DFT results

According to r2SCAN+rVV10, the reaction OH* + H2O2 → OOH* + H2O (surface group's replacement) on hydroxylated β-Ga2O3(010), with 5.8 terminal OH and 5.8 bridging OH per nm² (1.37 nm² cell) has a length of the new Ga-O bond in the product of 1.90 Å.

At the r2SCAN+rVV10 level, the reaction GaMe3 → GaMe2* + Me* (dissociative adsorption) on bare monoclinic HfO2(-111) (1.31 nm² cell) shows a length of the new Ga-O bond in the product of 1.91 Å and a length of the new C-Hf bond in the product of 2.24 Å.